Calculated properties

DFT (r2SCAN) run on NbMoN2 [P-6m2], Mn atom occupying a Mo lattice site, 1 in 9 finished: lattice parameter a = 2.938 angstrom, lattice parameter c = 5.534 angstrom, avg. dopant–NN distance (6 neighbors) = 2.244 angstrom, change in average atomic volume = -0.024 %
DFT (PBE) run on ordered W0.5Mo0.5O3 [Pc], Cl atom occupying an O lattice site (site 3 of 6), 4.17% Cl finished: lattice parameter a = 7.939 angstrom, unit-cell parameter b = 5.369 angstrom, lattice parameter c = 5.432 angstrom, avg. dopant–NN distance (2 neighbors) = 2.466 angstrom, change in average atomic volume = 0.976 %